We ran hybrid DFT (HSE06) on MoV₂TiO₁₀ (space group #4) and found that its calculated energy gap is 3.24 eV.

When Ta₂Sc₄C₅ (space group #10) is calculated with DFT (r2SCAN) (remark: the magnetic order is undecided), the net spin moment is 0.04 μ_B/atom.

When the AgNb(102) surface (space group #129) is calculated with DFT (r2SCAN), the surface energy per unit area is 1.65 J/m^2.

When Pd₂MgSb (space group #225) is calculated with r2SCAN+rVV10, the shear modulus is 32 GPa and the E is 89 GPa.

We ran DFT (r2SCAN) on B2 ruthenium aluminide (space group #221) and found that its E_form is -0.71 eV/atom. As measured, it has a formation enthalpy of -120 kJ/mol.

When Th₂Y₇C₃N₃F₆ (space group #8) is calculated with DFT (r2SCAN), the E_form is -2.42 eV/atom.

We ran RPA, on RPBE's structures on the Pd₃BiTe₃(0001) surface (space group #156) (sites: 1) and found that its RPA adsorption energy of O is 1.29 eV, its ΔE_ads of OH at the RPA level is 0.57 eV and its RPA adsorption energy of O relative to that of OH is 0.72 eV.

We ran r2SCAN+rVV10 on AgS3 (space group C2) and found that its mean atomic volume is 21.4 Å3/atom.

When MgCo₂O₄ (magnesium cobaltite) (space group #227) is calculated with r2SCAN+U, the mean atomic volume is 9.4 Å3/atom.

When SnAl₂ZnRu₄ (space group #123) is calculated with r2SCAN+rVV10, the calculated density is 9.54 g/cc, the energy relative to competing phases is 83 meV atom⁻¹, the cohesive energy is 5.26 eV/atom and the DOS at the Fermi level is 0.90 per eV per atom.

When the Mo₂NbO₃(100) surface (space group #123) is calculated with DFT (PBEsol), the surface energy per unit area is 1.78 J/m^2.

We ran an optimally tuned hybrid (PBE-based, with a spin-orbit correction) on wurtzite magnesium telluride and found that its calculated Eg^dir − Eg (optimally tuned hybrid) is 0.00 eV.

We ran the study of doping limits (r2SCAN, against HSE06's band edges) on In4GaSbAs4 (space group I-4) and found that its p-type pinning level E_pin − E_VBM is -0.52 eV and its n-type doping limit (E_CBM − EF) is -1.06 eV.

When CrSc₂O₆ (space group #121) is calculated with hybrid DFT (HSE06), the calculated direct band gap is 3.62 eV.

When Sn₂Ru₃ZrSr (space group #129) is calculated with a learned potential, on slabs that it relaxed and DFT didn't, the Wulff-averaged surface energy from slabs optimized by a machine learning interatomic potential without DFT relaxation is 0.86 J/m^2, the surface area share of the dominant form in the equilibrium morphology (slabs relaxed by ML potential, not DFT) is 67 %, the Wulff shape flatness (MLIP-relaxed slabs, no DFT relaxation) is 3.76, the equilibrium crystal shape (ECS) elongation from MLFF-relaxed slabs without DFT relaxation is 1 and the Wulff shape sphericity (MLIP-relaxed slabs, no DFT relaxation) is 0.68.

We ran DFT (r2SCAN) on Mn5B2As (space group I4/mcm) and found that its ferromagnetic stabilization energy relative to the lowest competing magnetic order is 15 meV per magnetic atom.

When VTi₁₅Si₈ (space group #164) is calculated with DFT (r2SCAN), the shear modulus is 91 GPa and the E is 228 GPa.

When the ordered Ba₂.₅Sr₀.₅MgSi₂O₈(010) surface (space group #13) is calculated with DFT (r2SCAN), the surface energy per unit area is 0.98 J/m^2.

When Ga₂GeO₅ (space group #62) is calculated with hybrid DFT (HSE06), the net spin moment is 0.00 μ_B/atom.

When In₅Hf₆Sc₁₃Sr₄C₈O₄ (space group #139) is calculated with DFT (r2SCAN), the mean atomic volume is 18.5 Å3/atom.

We ran DFT (r2SCAN) on Bi₄RhNi (space group #10) and found that its mean atomic volume is 24.5 Å3/atom.

We ran r2SCAN+rVV10 with independent particles and HSE06's gap, at long wavelengths on ScGdRb₂O₄ (space group #10) (gap: HSE06, wavelength: 589, thickness: 500) and found that its long-wavelength refractive index (IPA) is 1.88 and its long-wavelength birefringence in the independent-particle approximation is 0.078.

When CdZr₃B₄ (space group #187) is calculated with DFT (r2SCAN), the mean atomic volume is 13.4 Å3/atom.

We ran r2SCAN+rVV10 on Ac₁₁RaSb₄Te₈ (space group #47) and found that its surface energy of the most stable facet and termination is 0.53 J/m^2 and its Φ (lowest-energy face, lowest-energy termination) is 2.47 eV.